[r2SCAN meta-GGA] amorphous indium gallium zinc oxide with an atomic ratio of In:Ga:Zn = 2:3:1, Ga atom (bonded to 4 O; 3.90 Å from the defect) at an O vacancy holding one H (charge -1; as H on metal; the missing O was bonded to 1 In and 2 Ga; nearest metals In at 1.8 Å, Ga at 1.8 Å, Ga at 2.4 Å, Zn at 2.8 Å and In at 2.9 Å) (remark: not checked against measurements; a learned potential made the glass; metals trap two of the electrons, and in HSE06 such forms are almost never as stable as charge +1; without the cell's charged background, about 0.2 eV higher per unit of positive charge; with the core hole its sign may differ): initial-state Ga 1s binding-energy shift (relative to its element's mean in the defect-free film) = 0.07 eV, initial-state Ga 1s binding-energy shift (relative to the same atom without the defect) = 0.01 eV
[r2SCAN meta-GGA] amorphous In-Ga oxide (In:Ga = 1:2), Ga atom (bonded to 5 O; to 4 O without the defect; 3.24 Å from the defect) at an O vacancy (charge +2; the missing O was bonded to 1 In and 2 Ga; nearest metals In at 2.4 Å, Ga at 2.5 Å, Ga at 2.6 Å, Ga at 2.8 Å and Ga at 3.2 Å) (remark: not checked against measurements; a learned potential made the glass; includes a lasting rearrangement of the glass; without the cell's charged background, about 0.2 eV higher per unit of positive charge; with the core hole its sign may differ): initial-state Ga 1s binding-energy shift (relative to its element's mean in the defect-free film) = -0.21 eV, initial-state Ga 1s binding-energy shift (relative to the same atom without the defect) = 0.05 eV
[r2SCAN meta-GGA] amorphous indium gallium zinc oxide with an atomic ratio of In:Ga:Zn = 1:1:2, Ga atom (with a share of the trapped electrons; neighbours O at 1.90, 1.92 and 1.93 Å; nearest metal Ga at 2.54 Å; 1.48 Å from the defect) at an O vacancy (charge 0; the missing O was bonded to 2 Ga and 1 Zn; nearest metals Ga at 1.5 Å, Ga at 1.7 Å, Zn at 2.0 Å, Zn at 3.5 Å and Ga at 3.6 Å) (remark: not checked against measurements; a learned potential made the glass; with the core hole its sign may differ): initial-state Ga 1s binding-energy shift (relative to its element's mean in the defect-free film) = 0.28 eV, initial-state Ga 1s binding-energy shift (relative to the same atom without the defect) = 0.24 eV
[r2SCAN meta-GGA] amorphous In-Ga oxide (In:Ga = 2:1), Ga atom (bonded to 5 O; 3.89 Å from the defect) at an O vacancy with one H 2.8 Å away (charge -1; as H on metal; the missing O was bonded to 2 In and 2 Ga; the metals nearest to the vacant site are In at 1.8 Å, Ga at 1.9 Å, In at 2.2 Å, Ga at 2.5 Å and Ga at 3.6 Å) (remark: not checked against measurements; a learned potential made the glass; metals trap two of the electrons, and in HSE06 such forms are almost never as stable as charge +1; includes a lasting rearrangement of the glass; without the cell's charged background, about 0.2 eV higher per unit of positive charge; with the core hole its sign may differ): initial-state Ga 1s binding-energy shift (relative to its element's mean in the defect-free film) = -0.17 eV, initial-state Ga 1s binding-energy shift (relative to the same atom without the defect) = -0.05 eV
[r2SCAN meta-GGA] gallium zinc oxide (amorphous, 2 Ga per 1 Zn), Ga atom (bonded to 4 O; 3.26 Å from the defect) at an O vacancy holding two H (charge +2; as one H on metal and a hydroxyl; the missing O was bonded to 2 Ga and 1 Zn; nearest metals Ga at 1.8 Å, Ga at 1.9 Å, Zn at 3.2 Å, Ga at 3.4 Å and Ga at 3.5 Å) (remark: not checked against measurements; a learned potential made the glass; without the cell's charged background, about 0.2 eV higher per unit of positive charge; with the core hole its sign may differ): initial-state Ga 1s binding-energy shift (relative to its element's mean in the defect-free film) = 0.01 eV, initial-state Ga 1s binding-energy shift (relative to the same atom without the defect) = 0.40 eV
[r2SCAN meta-GGA] InGaZnO4 with an amorphous structure, Ga atom (bonded to 4 O; 3.54 Å from the defect) at an O vacancy (charge +2; the missing O was bonded to 1 In, 1 Ga and 2 Zn; nearest metals Zn at 2.2 Å, Zn at 2.4 Å, Ga at 2.5 Å, In at 2.6 Å and Ga at 3.5 Å) (remark: not checked against measurements; a learned potential made the glass; without the cell's charged background, about 0.2 eV higher per unit of positive charge; with the core hole its sign may differ): initial-state Ga 1s binding-energy shift (relative to its element's mean in the defect-free film) = -0.06 eV, initial-state Ga 1s binding-energy shift (relative to the same atom without the defect) = 0.06 eV
[r2SCAN meta-GGA] amorphous indium gallium zinc oxide with an atomic ratio of In:Ga:Zn = 4:2:3, Ga atom (bonded to 4 O; 3.97 Å from the defect) at an O vacancy (charge +2; the missing O was bonded to 4 In; nearest metals In at 2.3 Å, In at 2.5 Å, In at 2.6 Å, Zn at 3.2 Å and In at 3.4 Å) (remark: not checked against measurements; a learned potential made the glass; without the cell's charged background, about 0.2 eV higher per unit of positive charge; with the core hole its sign may differ): initial-state Ga 1s binding-energy shift (relative to its element's mean in the defect-free film) = -0.06 eV, initial-state Ga 1s binding-energy shift (relative to the same atom without the defect) = -0.18 eV
[r2SCAN meta-GGA] indium gallium oxide (amorphous, 1 In per 1 Ga), Ga atom (bonded to 3 O and 1 H; to 4 O without the defect; 1.76 Å from the defect) at an O vacancy holding one H (charge +1; as H on metal; the missing O was bonded to 1 In and 2 Ga; nearest metals Ga at 1.9 Å, Ga at 1.9 Å, In at 2.4 Å, In at 3.4 Å and Ga at 3.5 Å) (remark: not checked against measurements; a learned potential made the glass; without the cell's charged background, about 0.2 eV higher per unit of positive charge; with the core hole its sign may differ): initial-state Ga 1s binding-energy shift (relative to its element's mean in the defect-free film) = 0.95 eV, initial-state Ga 1s binding-energy shift (relative to the same atom without the defect) = 0.82 eV
[r2SCAN meta-GGA] amorphous indium gallium zinc oxide with an atomic ratio of In:Ga:Zn = 2:1:3, Ga atom (bonded to 4 O; 2.97 Å from the defect) at an O vacancy holding one H (charge +1; as H on metal; the missing O was bonded to 2 In and 1 Ga; nearest metals In at 2.1 Å, In at 2.3 Å, Ga at 2.7 Å, Zn at 3.0 Å and Ga at 3.2 Å) (remark: not checked against measurements; a learned potential made the glass; includes a lasting rearrangement of the glass; without the cell's charged background, about 0.2 eV higher per unit of positive charge; with the core hole its sign may differ): initial-state Ga 1s binding-energy shift (relative to its element's mean in the defect-free film) = 0.14 eV, initial-state Ga 1s binding-energy shift (relative to the same atom without the defect) = 0.02 eV
[r2SCAN meta-GGA] gallium zinc oxide (amorphous, 5 Ga per 1 Zn), Ga atom (bonded to 4 O; 3.47 Å from the defect) at interstitial H (charge -1; as a hydroxyl; nearest metals Ga at 2.5 Å, Ga at 2.8 Å, Ga at 2.8 Å, Ga at 2.8 Å and Zn at 3.2 Å) (remark: not checked against measurements; a learned potential made the glass; metals trap two of the electrons; without the cell's charged background, about 0.2 eV higher per unit of positive charge; with the core hole its sign may differ): initial-state Ga 1s binding-energy shift (relative to its element's mean in the defect-free film) = 0.32 eV, initial-state Ga 1s binding-energy shift (relative to the same atom without the defect) = 0.14 eV
[r2SCAN meta-GGA] amorphous In-Ga oxide (In:Ga = 1:5), Ga atom (neighbours O at 1.85, 1.93, 1.95 and 2.05 Å; H at 1.65 Å; nearest metal Ga at 2.85 Å; 1.65 Å from the defect) at an O vacancy with two H 4.0 and 5.8 Å away (charge +2; as one H on metal and a hydroxyl; the missing O was bonded to 3 Ga; the metals nearest to the vacant site are Ga at 2.1 Å, Ga at 2.2 Å, Ga at 2.6 Å, Ga at 2.8 Å and Ga at 3.0 Å) (remark: not checked against measurements; a learned potential made the glass; includes a lasting rearrangement of the glass; without the cell's charged background, about 0.2 eV higher per unit of positive charge; with the core hole its sign may differ): initial-state Ga 1s binding-energy shift (relative to its element's mean in the defect-free film) = 0.24 eV, initial-state Ga 1s binding-energy shift (relative to the same atom without the defect) = -0.24 eV
[r2SCAN meta-GGA] amorphous indium gallium zinc oxide with an atomic ratio of In:Ga:Zn = 1:4:1, Ga atom (bonded to 5 O; to 6 O without the defect; 2.07 Å from the defect) at an O vacancy (charge +2; the missing O was bonded to 1 In and 3 Ga; nearest metals Ga at 2.1 Å, Ga at 2.2 Å, Ga at 2.3 Å, In at 2.5 Å and Ga at 3.1 Å) (remark: not checked against measurements; a learned potential made the glass; includes a lasting rearrangement of the glass; without the cell's charged background, about 0.2 eV higher per unit of positive charge; with the core hole its sign may differ): initial-state Ga 1s binding-energy shift (relative to its element's mean in the defect-free film) = 0.34 eV, initial-state Ga 1s binding-energy shift (relative to the same atom without the defect) = -0.01 eV
[r2SCAN meta-GGA] amorphous indium gallium zinc oxide with an atomic ratio of In:Ga:Zn = 3:2:1, Ga atom (bonded to 4 O; 3.80 Å from the defect) at an O vacancy holding two H (charge +2; as one H on metal and a hydroxyl; the missing O was bonded to 1 In, 1 Ga and 1 Zn; nearest metals Zn at 1.9 Å, Ga at 1.9 Å, In at 2.3 Å, Ga at 3.3 Å and In at 3.7 Å) (remark: not checked against measurements; a learned potential made the glass; without the cell's charged background, about 0.2 eV higher per unit of positive charge; with the core hole its sign may differ): initial-state Ga 1s binding-energy shift (relative to its element's mean in the defect-free film) = 0.32 eV, initial-state Ga 1s binding-energy shift (relative to the same atom without the defect) = 0.15 eV
[r2SCAN meta-GGA] gallium zinc oxide (amorphous, 1 Ga per 1 Zn), Ga atom (bonded to 4 O; 3.97 Å from the defect) at interstitial H (charge -1; as a hydroxyl; nearest metals Ga at 2.5 Å, Zn at 2.6 Å, Zn at 2.7 Å, Ga at 2.7 Å and Ga at 3.6 Å) (remark: not checked against measurements; a learned potential made the glass; metals trap two of the electrons; includes a lasting rearrangement of the glass; without the cell's charged background, about 0.2 eV higher per unit of positive charge; with the core hole its sign may differ): initial-state Ga 1s binding-energy shift (relative to its element's mean in the defect-free film) = 0.21 eV, initial-state Ga 1s binding-energy shift (relative to the same atom without the defect) = -0.01 eV
[r2SCAN meta-GGA] amorphous indium gallium zinc oxide with an atomic ratio of In:Ga:Zn = 1:3:2, Ga atom (bonded to 5 O; 3.92 Å from the defect) at an O vacancy with one H 3.6 Å away (charge -1; as H on metal; the missing O was bonded to 1 Ga and 3 Zn; the metals nearest to the vacant site are Zn at 1.2 Å, Ga at 1.6 Å, Zn at 2.4 Å, Ga at 3.0 Å and Ga at 3.5 Å) (remark: not checked against measurements; a learned potential made the glass; metals trap two of the electrons, and in HSE06 such forms are almost never as stable as charge +1; without the cell's charged background, about 0.2 eV higher per unit of positive charge; with the core hole its sign may differ): initial-state Ga 1s binding-energy shift (relative to its element's mean in the defect-free film) = -0.04 eV, initial-state Ga 1s binding-energy shift (relative to the same atom without the defect) = 0.10 eV
[r2SCAN meta-GGA] amorphous In-Ga-Zn oxide (In:Ga:Zn = 5:1:3), Ga atom (bonded to 4 O; 3.26 Å from the defect) at an O vacancy holding one H (charge +1; as H on metal; the missing O was bonded to 2 In and 2 Zn; nearest metals Zn at 1.9 Å, Zn at 2.0 Å, In at 2.2 Å, In at 2.4 Å and Ga at 3.3 Å) (remark: not checked against measurements; a learned potential made the glass; without the cell's charged background, about 0.2 eV higher per unit of positive charge; with the core hole its sign may differ): initial-state Ga 1s binding-energy shift (relative to its element's mean in the defect-free film) = 0.14 eV, initial-state Ga 1s binding-energy shift (relative to the same atom without the defect) = -0.07 eV
[r2SCAN meta-GGA] amorphous Ga2O3, Ga atom (bonded to 5 O; 3.61 Å from the defect) at an O vacancy holding one H (charge +1; as H on metal; the missing O was bonded to 3 Ga; nearest metals Ga at 1.8 Å, Ga at 2.2 Å, Ga at 2.3 Å, Ga at 3.1 Å and Ga at 3.6 Å) (remark: not checked against measurements; a learned potential made the glass; without the cell's charged background, about 0.2 eV higher per unit of positive charge; with the core hole its sign may differ): initial-state Ga 1s binding-energy shift (relative to its element's mean in the defect-free film) = -0.50 eV, initial-state Ga 1s binding-energy shift (relative to the same atom without the defect) = -0.16 eV
[r2SCAN meta-GGA] amorphous indium gallium zinc oxide with an atomic ratio of In:Ga:Zn = 2:1:2, Ga atom (bonded to 5 O; 2.49 Å from the defect) at interstitial H (charge +1; as a hydroxyl; nearest metals Ga at 2.5 Å, Ga at 2.5 Å, Zn at 2.6 Å, In at 2.7 Å and In at 2.7 Å) (remark: not checked against measurements; a learned potential made the glass; includes a lasting rearrangement of the glass; without the cell's charged background, about 0.2 eV higher per unit of positive charge; with the core hole its sign may differ): initial-state Ga 1s binding-energy shift (relative to its element's mean in the defect-free film) = 0.13 eV, initial-state Ga 1s binding-energy shift (relative to the same atom without the defect) = 0.19 eV
[r2SCAN meta-GGA] amorphous In-Ga-Zn oxide (In:Ga:Zn = 3:1:1), Ga atom (bonded to 4 O; 3.63 Å from the defect) at interstitial H (charge -1; as a hydroxyl; nearest metals Ga at 2.4 Å, Zn at 2.5 Å, In at 2.6 Å, In at 2.8 Å and In at 2.9 Å) (remark: not checked against measurements; a learned potential made the glass; it may ionize in a larger cell; metals trap two of the electrons, and in HSE06 such forms are almost never as stable as charge +1; includes a lasting rearrangement of the glass; without the cell's charged background, about 0.2 eV higher per unit of positive charge; with the core hole its sign may differ): initial-state Ga 1s binding-energy shift (relative to its element's mean in the defect-free film) = 0.13 eV, initial-state Ga 1s binding-energy shift (relative to the same atom without the defect) = 0.11 eV
[r2SCAN meta-GGA] amorphous indium gallium zinc oxide with an atomic ratio of In:Ga:Zn = 1:3:6, Ga atom (bonded to 4 O; 3.63 Å from the defect) at an O vacancy (charge +2; the missing O was bonded to 2 Ga and 2 Zn; nearest metals Zn at 2.1 Å, Ga at 2.5 Å, Zn at 2.5 Å, Ga at 3.3 Å and Ga at 3.3 Å) (remark: not checked against measurements; a learned potential made the glass; includes a lasting rearrangement of the glass; without the cell's charged background, about 0.2 eV higher per unit of positive charge; with the core hole its sign may differ): initial-state Ga 1s binding-energy shift (relative to its element's mean in the defect-free film) = 0.03 eV, initial-state Ga 1s binding-energy shift (relative to the same atom without the defect) = 0.01 eV
[r2SCAN meta-GGA] gallium zinc oxide (amorphous, 1 Ga per 5 Zn), Ga atom (bonded to 4 O; 3.33 Å from the defect) at an O vacancy (charge +2; the missing O was bonded to 2 Ga and 1 Zn; nearest metals Ga at 2.1 Å, Zn at 2.6 Å, Zn at 3.0 Å, Ga at 3.3 Å and Zn at 3.4 Å) (remark: not checked against measurements; a learned potential made the glass; without the cell's charged background, about 0.2 eV higher per unit of positive charge; with the core hole its sign may differ): initial-state Ga 1s binding-energy shift (relative to its element's mean in the defect-free film) = 0.51 eV, initial-state Ga 1s binding-energy shift (relative to the same atom without the defect) = 0.32 eV